Computed values

* diamond cubic Si, complex of Fe at an interstitial site and substitutional Ge, charge +1, spin 3/2, about Cs symmetry, nucleus: Si with 4 Si at 2.36 to 2.42 Å and 1 Fe at 2.71 Å, 2.71 Å from the atom with the most spin, mean of 2 alike: DD-PBE0 on HSE06 geometries Voronoi spin population of the atom 0.020 electrons